Calculated properties

- amorphous Ga-Zn oxide (Ga:Zn = 2:1), O atom (bonded to 2 Ga and 1 Zn at 1.84 to 2.09 Å), defect-free, quenched sample 4: r2SCAN meta-GGA (remark: such values missed their lab check; a learned potential made the glass) quadrupole coupling C_Q of ¹⁷O 5.73 MHz, field-gradient asymmetry η 0.34
- amorphous In-Zn oxide (In:Zn = 1:5), O atom (bonded to 1 In and 3 Zn; 2.82 Å from the defect) at an O vacancy holding one H (charge +1; as H on metal; the missing O was bonded to 2 In and 2 Zn; nearest metals Zn at 2.0 Å, Zn at 2.0 Å, In at 2.2 Å, In at 2.9 Å and Zn at 3.2 Å): HSE06 on r2SCAN geometries (remark: such values missed their lab check; a learned potential made the glass) quadrupole coupling C_Q of ¹⁷O -2.87 MHz
- non-crystalline In2O3, O atom (bonded to 4 In; 2.84 Å from the defect) at two interstitial H from a split H2 (charge 0; as one H on metal and a hydroxyl; the metals nearest to either H are In at 1.7 Å, In at 2.7 Å, In at 2.8 Å, In at 2.9 Å and In at 3.2 Å): r2SCAN meta-GGA (remark: such values missed their lab check; a learned potential made the glass; includes a lasting rearrangement of the glass) quadrupole coupling C_Q of ¹⁷O -3.63 MHz, field-gradient asymmetry η 0.45
- amorphous oxide with a metal composition of In:Ga:Zn = 1:4:1, O atom (bonded to 2 In and 1 Ga; 3.84 Å from the defect) at an O vacancy with one H 3.1 Å away (charge -1; as H on metal; the missing O was bonded to 3 Ga; the metals nearest to the vacant site are Ga at 1.6 Å, Ga at 2.3 Å, Ga at 2.6 Å, Ga at 3.0 Å and Zn at 3.2 Å): r2SCAN meta-GGA (remark: such values missed their lab check; a learned potential made the glass; it may ionize in a larger cell; metals trap two of the electrons, and in HSE06 such forms are almost never as stable as charge +1; includes a lasting rearrangement of the glass) quadrupole coupling C_Q of ¹⁷O 5.54 MHz, field-gradient asymmetry η 0.29